Computed values

Crystal & Symmetry & System & Functional & Remark & Result & observed \\
\hline
[In(HP$_2$O$_7$)(OH)(H$_2$O)$_3$]⁻(aq) & - & octahedral, singlet, ligand bound by 2 phosphoryl O, protonated at phosphoryl O; ligand, in any protonation state: pyrophosphate & ωB97M-V/SMD//B3LYP-D4 with no outer waters & - & In partial atomic charge (IAO) 1.58 e; Σq_IAO over the HP$_2$O$_7$ ligand -2.28 e; IAO group charge averaged over the water ligands 0.11 e; IAO partial charge of the OH ligand -0.62 e; IAO charge on the most positive H 0.439 e & - \\
amorphous In-Ga-Zn-O (In:Ga:Zn = 1:3:2) & - & Zn atom (bonded to 4 O at 1.90 to 2.00 Å), sample 3, generated by quenching, no defect introduced & r²SCAN & such values missed their lab check; a learned potential made the glass & QCC C_Q for Zn-67 18.7 MHz; electric field gradient asymmetry parameter 0.68 & - \\
bimolecular gas-phase exchange SiCl(CH$_3$)$_3$ + Si$_2$H$_6$ → SiHCl(CH$_3$)$_2$ + CH$_3$SiH$_2$SiH$_3$ & - & - & PBE0-D3(BJ)//ωB97X-D3(BJ) & not checked against measurements & H(products) − H(reactants) at 298 K 12.6 kJ/mol & - \\
cubic calcium fluoride & Fm$\bar{3}$m, no. 225 & N interstitial (N$_{\mathrm{i}}$) & r²SCAN & the guest may have taken a host atom's site & d$_{NN}$(N–Ca) at q = -3 2.12 angstrom & - \\
a free-standing (100) film of 6 cation layers cut from brookite (Pbca) TiO2 & - & indexed on a 9.2 × 5.4 × 5.1 Å cell, with 3 HF taken up on each face per 28 Å² cell & HSE06 on r2SCAN+rVV10 geometries & not checked against measurements; these methods wrongly put other TiO2 phases below rutile & formation energy from bulk rutile (P42/mnm) and free HF molecules at 0 K -340.9 meV per cation; bulk transformation energy from rutile (P42/mnm) to the polymorph from which the slab was cut -41.7 meV per cation & - \\
fluorinated monoclinic HfO2(-111), with 18.3 F per nm² & - & O atom (bonded to Ru; one of 3 alike) of intact adsorbed RuO4, coverage 0.76 per nm² & HSE06 ΔSCF on r2SCAN+rVV10 geometries & not checked against measurements; the surface is metastable, as it has a lower form; a bond of the surface opens; less sure, as electrons probably drifted into a level that the hole pulls down & O 1s binding energy shift relative to O bonded to Ru in gas-phase RuO$_4$ -0.07 eV & - \\
polar o-Hf$_{0.5}$Zr$_{0.5}$O$_2$ with 12.5% of the cations replaced by Sm and 3.12% of the O sites left vacant as compensation & - & 0 GPa, Hf$_{14}$Zr$_{14}$Sm$_4$O$_{62}$ quasirandom supercell, single configuration & DFT-LDA & not checked against measurements; the polar phase is strongly distorted & VRH bulk modulus 219 GPa; G$_{VRH}$ 89 GPa & - \\
excess Co atom in non-crystalline CaMgSi$_2$O$_6$ & - & net charge 0, mean of per-cell minimum-energy sites & r²SCAN & a learned potential made the glass & net Bader charge of Co 0.66 e; total spin moment M$_{tot}$ 2 μB & - \\
free-standing (001)-cut membrane of rutile-structured SnO$_2$ (P42/mnm) comprising 11 cationic layers & - & pristine surface & r2SCAN+rVV10 & not checked against measurements & surface energy σ (mean of both faces) 2.4 J m-2; E − E$_{bulk}$(rutile, P42/mnm) 602.2 meV per cation; unsigned vacuum potential jump ΔV$_{vac}$ between opposite faces 0.00 eV & - \\
wurtzite AlN with Sc on 4.17% of the cation sites & - & stress-free, one quasi-random Al46Sc2N48 cell & GGA-PBEsol & - & stiffened longitudinal acoustic velocity along c 10.50 km/s & - \\
gaseous NFBr2 & - & name: dibromofluoroamine & ωB97M-V//ωB97X-D3(BJ) & - & first vertical ionization energy 10.45 eV & - \\
gaseous Mo(C6H6)(CO)2 & - & name: (benzene)dicarbonylmolybdenum & ωB97M-V//ωB97X-D3(BJ) & - & ground-state spin multiplicity (2S + 1) 1 & - \\
amorphous SiO$_2$ bearing 4.1 OH per nm², with adsorbed Si$_2$H$_6$ & - & non-dissociative adsorption, θ = 0.69 nm⁻² & r2SCAN+rVV10 & one small patch, and a learned potential made the glass; the surface is metastable, as it has a lower form & slab deformation energy 0.01 eV; deformation energy of the adsorbate 0.02 eV; adsorbate-surface interaction energy relative to the deformed fragments -0.54 eV; nonlocal dispersion component of E$_{ads}$ -0.30 eV & - \\
amorphous InGaZnO$_4$ & - & In atom (bonded to 5 O; to 6 O without the defect; 2.35 Å from the defect) at an O vacancy (charge 0; the missing O was bonded to 2 In, 1 Ga and 1 Zn; nearest metals In at 2.1 Å, Zn at 2.2 Å, In at 2.3 Å, Ga at 2.4 Å and Zn at 3.3 Å) & r²SCAN & not checked against measurements; a learned potential made the glass; with the core hole its sign may differ & In 1s binding energy shift without final-state effects, relative to the In average in the defect-free film 0.41 eV; In 1s BE shift (initial state only, same atom, defective minus pristine) 0.40 eV & - \\
rock-salt titanium nitride & - & S-on-N substitution (S$_{\mathrm{N}}$) & r²SCAN & not checked against measurements & trace of the relaxation volume tensor 11.2 Å3; biaxial strain coefficient of the formation energy, (001) plane, tensile strain positive -323 meV/%; ∂E$_{form}$/∂ε for [100] uniaxial loading with free lateral relaxation, tensile strain positive -132 meV/% & - \\
bimolecular gas-phase exchange RhF$_6$ + Al(CH$_3$)$_3$ → Rh(CH$_3$)F$_5$ + Al(CH$_3$)$_2$F & - & - & ωB97M-V//ωB97X-D3(BJ) & not checked against measurements; a species has a lower, rearranged form; a species is a high-lying quartet, not what would really form & H(products) − H(reactants) at 298 K -291.1 kJ/mol; ΔG$_{rxn}$ (100 °C, 1 bar) -306.8 kJ/mol; ΔG$_{rxn}$ (200 °C, 1 bar) -311.1 kJ/mol; ΔG$_{rxn}$ (300 °C, 1 bar) -315.5 kJ/mol; ΔG$_{rxn}$ (400 °C, 1 bar) -319.9 kJ/mol & - \\
(1 0 3) tetragonal tungsten disilicide surface & I4/mmm, no. 139 & axes: 3.2 × 3.2 × 7.9 Å & rev-vdW-DF2 & not checked against measurements & work function φ 4.7 eV & WSi2 (I4/mmm): work function 4.62 eV \\
diamond cubic silicon & - & substitutional W dopant (W$_{\mathrm{Si}}$), net spin moment: 2 μB for charge 0, 1 μB for charge -1 & r²SCAN & one charge would lose its carrier to a band; such barriers missed their lab check, and real ones can be far lower & ΔE$_b$ for electron capture, q = 0 (classical, from potential energy curves along the configuration coordinate) 0.04 eV; Marcus barrier for electron capture in charge state 0 0.04 eV & - \\
clean (0001) surface of ruthenium & - & reaction Ru(EtCp)2 → C14H17Ru* + H* (by C-H scission; Ru(EtCp)2 = bis(ethylcyclopentadienyl)ruthenium) at a full inhibitor layer of aniline (bound by aniline → C6H6N* + ½ H2; 1.9 per nm²), less one molecule per cell,, 1.57 nm² periodic slab, gas held at 10 Pa & transition-state theory on optB88-vdW//r2SCAN+rVV10 & not checked against measurements; assumes that the H is carried off; with estimated vibrations & log10 of the net turnover frequency in s⁻¹ at 150 °C, neglecting competing reactions 4.2; log10 of the net turnover frequency in s⁻¹ at 250 °C, neglecting competing reactions 4.1; log10 of the net turnover frequency in s⁻¹ at 350 °C, neglecting competing reactions 4.1 & - \\
SiCl$_4$ on GaN(10$\bar{1}$0) with full OH coverage of the top Ga atoms and full H coverage of the top N atoms (one per atom) & - & coverage 1.01 per nm², reacted: split into SiOHCl3 (with OH from the surface, unbound) and Cl (on Ga), 1 Si-Cl bond opened & r2SCAN+rVV10 & not checked against measurements; other products may be lower & reactive adsorption energy E$_{ads}$ vs. gas-phase adsorbate (more negative = stronger binding) -1.71 eV & - \\
α-alumina & R$\bar{3}$c, no. 167 & Y-on-Al substitution (Y$_{\mathrm{Al}}$), most stable geometry for each charge state & r²SCAN & not checked against measurements & minimum principal component of the elastic dipole tensor for q = 0 (positive = expansive) 13.7 eV; intermediate principal elastic dipole component, charge 0 (sign convention: positive = expansive) 25.0 eV; P$_1$ in the 0 charge state (elastic dipole principal values ordered P$_1$ ≥ P$_2$ ≥ P$_3$, positive for dilatation of the crystal) 25.0 eV & - \\
cubic strontium titanate & Pm$\bar{3}$m, no. 221 & Hf-on-Sr substitution (Hf$_{\mathrm{Sr}}$) & HSE06 + a hydrogenic model with r2SCAN's band mass & spin-orbit coupling matters here, and is left out; less sure for a partly filled d or f shell; the host's gap is unsure & (+/2+) defect level above the top of the valence band 3.33 eV; (+/2+) defect level below the bottom of the conduction band 0.00 eV; (0/+) defect level above the top of the valence band 3.33 eV; (0/+) defect level below the bottom of the conduction band 0.00 eV & - \\
gaseous MoCp2F2 & - & name: bis(cyclopentadienyl)difluoromolybdenum & ωB97M-V//ωB97X-D3(BJ) & - & molybdenum 4d content of the orbital containing the added electron in the rearranged negative ion 63 %; carbon 2p content of the orbital containing the added electron in the rearranged negative ion 22 %; fluorine 2p content of the orbital containing the added electron in the rearranged negative ion 12 %; root-mean-square radius of the orbital occupied by the excess electron in the rearranged anion 1.8 angstrom & - \\
Al(CH3CH(CH2)CH3)2(EtCp) adsorbed on Al-terminated RuAl(100) & - & - & detailed balance with unit sticking on r2SCAN+rVV10//rev-vdW-DF2 & the same calculation in rev-vdW-DF2 missed its lab check on binding energies & common logarithm of the desorption rate coefficient k$_{des}$ in s⁻¹ at 200 °C -0.1; common logarithm of the desorption rate coefficient k$_{des}$ in s⁻¹ at 300 °C 3.4; common logarithm of the desorption rate coefficient k$_{des}$ in s⁻¹ at 400 °C 5.9 & - \\
substitutional W on the Mo site next to Te vacancy in freestanding 2H-MoTe$_2$ monolayer & - & - & HSE & not checked against measurements & formation energy when neutral (from bcc W, bcc Mo and solid Te) 3.19 eV & - \\
gas-phase dissociation SbMe2(NHMe)⁺ → SbMe2 + NHMe⁺ (rearranged) & - & - & ωB97M-V//ωB97X-D3(BJ) & not checked against measurements & 0 K dissociation energy 0.84 eV & - \\
the reaction CHC* → C2* + H* on Al/Co-terminated CoAl(110) & - & - & r2SCAN+rVV10//rev-vdW-DF2 & not checked against measurements; the program warned about an electronic state; the slab's lower magnetic state isn't used & ΔE$_{rxn}$ (species adsorbed separately) 0.32 eV & - \\
the aqueous cleavage of the Si-C bond of Si(OH)F2-CH3 (a cluster model of a low-k organosilicate) by water & - & 3 further explicit waters, in pure water, associative path & ωB97M-V/C-PCM//B3LYP-D4 & this method missed its lab check & G$_{rel}$ of the reactant complex (RC) at 25 °C, with the infinitely separated reactants set to zero 18.9 kJ/mol; ΔG of TS1 for Si-O bond formation at 25 °C with respect to the separate reactants 43.5 kJ/mol; Gibbs free energy change for forming the intermediate adduct from the separated reactants at 25 °C 40.9 kJ/mol; G(TS2) − ΣG(isolated reactants) for Si–C breaking with 2 H transfers at 25 °C 174.2 kJ/mol; ΔG$_{PC}$ relative to isolated reactants (T = 25 °C) -72.7 kJ/mol & - \\
O-deficient, Al-doped monoclinic HfO$_2$ (P21/c), 18.8% of cation sites holding Al and 4.69% of O sites empty for charge neutrality & - & 0 GPa, Hf$_{26}$Al$_6$O$_{61}$ quasirandom supercell, single configuration & r2SCAN+rVV10 & - & mean static relative permittivity at constant strain 16.4; minimum principal static dielectric constant (clamped, constant strain) 14.5; intermediate principal component of the static permittivity tensor (clamped) 16.9; ε$_{max}$^S (static, largest principal value) 17.8 & - \\
Ru/o-Hf$_{0.5}$Zr$_{0.5}$O$_2$/Ru stack in short circuit ((111)-oriented Pca2_1 film, (0001)-oriented metal) & - & 6 cation planes thick, ordered alloy, hcp Ru strained to fit the film, abrupt single-domain model, polarization counted from cubic fluorite, with Al in place of all the outermost cations and 1/2 O removed for each outermost cation at its top interface, at the bottom electrode & TASK on r2SCAN+rVV10 geometries & the same calculation in r2SCAN+rVV10 missed its lab check; includes any change in the interface's bonding & change in electron barrier height on polarisation reversal (pointing away from the electrode minus towards it) -0.20 eV & - \\
monoclinic ordered In$_{0.125}$Al$_{0.875}$N & Cm, no. 8 & W-on-In substitution (W$_{\mathrm{In}}$), ordered alloy & r2SCAN with HSE06 band edges & - & upper limit of the stable charge-state range 3 e & - \\
O-deficient, Mg-doped monoclinic ZrO$_2$ (P21/c), 3.12% of cation sites holding Mg and 1.56% of O sites empty for charge neutrality & - & epitaxially strained to the (111) plane of the polar phase at +3% biaxial strain, in its own lowest-energy orientation, single Zr$_{31}$MgO$_{63}$ SQS & r2SCAN+rVV10 & - & effective coordination number around Mg 5.6; mean bond length of magnesium atoms 2.115 angstrom; effective coordination number around Zr 6.6; mean bond length of zirconium atoms 2.141 angstrom; effective coordination number around O 3.4; mean bond length of oxygen atoms 2.138 angstrom & - \\